Computed values

According to r²SCAN+rVV10, ZnBeS₂ (R3m, rhombohedral) has a volume per atom of 16.8 Å3/atom. According to DFT-r2SCAN, PrFeO₄ (P2₁/c, monoclinic) has a volume per atom of 11.6 Å3/atom. According to optB86b-vdW, GeSbTe₃ (R3m, rhombohedral) has a volume per atom of 29.9 Å3/atom. According to r²SCAN+rVV10, LiCdBS₃ (Cc, monoclinic) has a volume per atom of 18.5 Å3/atom.